At the SevenNet-0 (machine-learned potential) level, As1 Sc2 Sn1 [R-3m] (remark: without LO-TO splitting) shows a highest-frequency Γ mode without LO–TO splitting of 205 1/cm.